formula  system  theory  remark  result
a-InGaZnO4 obtained at a quenching rate of 3 K ps⁻¹  Zn atom (bonded to 4 O; 1.87 Å from the defect) at an O vacancy (charge +2; the missing O was bonded to 2 Ga and 1 Zn; nearest metals Ga at 1.9 Å, Zn at 1.9 Å, Ga at 2.0 Å, Zn at 3.2 Å and Zn at 3.3 Å)  HSE06 on r2SCAN geometries  such values missed their lab check; a learned potential made the glass  quadrupole coupling C_Q of ⁶⁷Zn 20.0 MHz
acetic acid adsorbed on bare NiSi(010), in the setting Pnma, whose b is the shortest axis  coverage 0.89 per nm², intact  rev-vdW-DF2  the thin slab distorts; the surface is metastable, as it has a lower form; at best metastable, as a reacted form is lower in r2SCAN+rVV10  shortest bond from adsorbate O to surface Si 1.70 Å
decomposition of surface-bound CH3OH to surface-bound CH2OH and H on Rh(111) with 3.0 coadsorbed CH2CHCH2 per nm²  simulation cell of 1.01 nm² in the surface plane  harmonic transition-state theory on RPBE//rev-vdW-DF2  -  log10 of the backward rate constant in s⁻¹ (300 °C, per site at unit coverages) 8.5
reactant complex of the gas-phase reaction HfCpCl3 + SiF(OH)(OSiH3)2 → Hf(OSiF(OSiH3)2)CpCl2 + HCl  singlet; second reactant: a molecular model of a silanol beside a fluoride; surface modeled: silica  PBE0-D3(BJ)//ωB97X-D3(BJ)  not checked against measurements  enthalpy at 298 K relative to the separated reactants -53.1 kJ/mol